With GGA-PBEsol, we obtain for AlGaB$_{4}$ (space group No. 71) a density of states within about 0.4 eV of the Fermi level of 0.137 states/eV per atom.